Simulation summary

Within DFT (r2SCAN), PrOF (R-3m) is found to have an electric field gradient (EFG) Vzz at oxygen nuclei of -0.34 ×10²¹ V/m², an electric field gradient asymmetry η at the oxygen nucleus of 0.00, a magnitude of the O quadrupole coupling constant of 0.213 MHz, a frequency of the uppermost O NQR line of 0.064 MHz, an electric field gradient (EFG) Vzz at fluorine nuclei of 0.72 ×10²¹ V/m² and an electric field gradient asymmetry η at the fluorine nucleus of 0.00.

ScMg2Pt9 (P4/mmm, #123) was studied in DFT (r2SCAN), where its cell volume per atom equals 15.3 A^3/atom.

Within r²SCAN+U+rVV10, Ca2CuO2Br2 (I4/mmm, #139) is found to have a number of electrons in occupied 3d states per Cu atom of 9.2, a centroid of the occupied Cu 3d PDOS (E_VBM = 0) of -3.66 eV, a number of electrons in occupied 2p states per O atom of 5.3, a centroid of the occupied O 2p PDOS (E_VBM = 0) of -2.76 eV, a number of electrons in occupied 4p states per Br atom of 5.7 and a centroid of the occupied Br 4p PDOS (E_VBM = 0) of -2.40 eV.

Within DFT (r2SCAN), BaAu2As2 (P21/m, #11) is found to have an Im ε_inter at ħω = 3 eV of 11 and an Im ε_inter at ħω = 5 eV of 7.7.